Calculated properties

Experimentally, Si (Si-III (bc8), Ia-3) has a bulk modulus of 117 GPa (pressure derivative fixed at 5, compression). According to r2SCAN, cubic Si (space group Ia-3, #206) (at p = 4 GPa) has a bulk modulus K of 110 GPa.
At the N12-SX level, BaCuAlSi2 (space group I-4m2) (-0.8% uniaxial strain along [001]) shows a calculated band-gap energy of 0.0 eV.